Y2ZnAl3 (Fmmm) by DFT (r2SCAN) -> E_form -0.54 eV per atom
Ga₂AsSe (P4/mmm, #123) by DFT-PBEsol -> V/N 19.1 A^3/atom
Zr₂Rh₅Ga (Pbam, #55) by DFT (r2SCAN) -> bulk modulus 213 GPa
BeAl2SiN4 (Pc) by HSE06+D3 -> magnetic moment per atom 0.00 μ_B/atom
gamma-LiAlO₂ by DD-r2SCANH -> minimum direct energy gap less the fundamental gap with the dielectric-dependent hybrid DD-r²SCANH 0.00 eV
alpha-Zn₂V₂O₇ by r2SCANh -> E_form -2.26 eV per atom
La3Mn2Sb3O14 (R-3m), (10-11) surface by DFT (r2SCAN) (remark: may be polar) -> surface formation energy 0.96 J m-2
Li₂CdTiO₄ (I-42m, #121) by hybrid DFT (HSE06) -> E_form -2.29 eV per atom
Sr₂₄Hf₃VO₃₂ (P4/mmm, #123) by HSEsol -> calculated bandgap energy 3.08 eV
B2 ScZn (Pm-3m, #221) by DFT (r2SCAN) -> density ρ 4.96 g/cm^3, atomisation energy per atom 3.16 eV per atom, Fermi-level density of states 0.747 per eV per atom
Pt6As (P4/mmm) by DFT (r2SCAN) -> density ρ 18.48 g/cm^3, energy above the convex hull of competing phases 49 meV atom⁻¹, atomisation energy per atom 5.34 eV per atom, Fermi-level density of states 0.63 per eV per atom
Zn8Fe4(NO4)(PO4)7 (P1) by r2SCAN+U -> V/N 11.9 A^3/atom